Calculations on a BeMnHfO₄(100) slab (space group Pnma, orthorhombic) with r2SCAN+U yield a VBM depth below vacuum of 4.5 eV.